- PNO [P-4]: RPA@r²SCAN total-energy difference E − E_I212121 98.56 meV per atom